Calculated properties

Task: estimate the DFT-HSE06 result for Sn on the In site complexed with Zn on the Ga site (SnIn–ZnGa) in InGaZnO4 in P2/m, #10 (Ga and Zn ordered in rows, charge +1, spin 1/2, on the In site with 6 O at a mean 2.19 Å, about Cs symmetry, nucleus: In with 6 O at 2.15 to 2.25 Å, 3.14 Å from the atom with the most spin).
Answer: quadrupolar coupling constant C_Q of ¹¹⁵In 193 MHz, EFG asymmetry (V_xx − V_yy)/V_zz 0.51, net spin within the atom's Voronoi cell -0.002 electrons, spin-up minus spin-down s occupation in the atom's PAW sphere -0.001 electrons and site-projected net spin of p character (PAW sphere) -0.001 electrons

Task: estimate the LAK on r2SCAN geometries result for a hydroxyl's O at interstitial H (charge +1) in amorphous mixed oxide of indium, gallium and zinc in the atomic proportions 2:2:1 (remark: such values missed their lab check; a learned potential made the glass; some sites include a lasting rearrangement of the glass).
Answer: mean abs(C_Q) of ¹⁷O bonded to 2 In and 1 Ga (3 sites) 5.92 MHz, mean abs(C_Q) of ¹⁷O bonded to 2 In and 1 Zn (4 sites) 5.67 MHz, size of the quadrupole coupling C_Q of ¹⁷O (mean over the 3 sites where it's bonded to 3 In) 4.50 MHz, mean abs(C_Q) of ¹⁷O bonded to 1 In and 1 Ga (5 sites) 5.40 MHz, size of the quadrupole coupling C_Q of ¹⁷O (mean over the 4 sites where it's bonded to 1 In, 1 Ga and 1 Zn) 5.90 MHz and mean abs(C_Q) of ¹⁷O bonded to 1 In and 1 Zn (3 sites) 6.10 MHz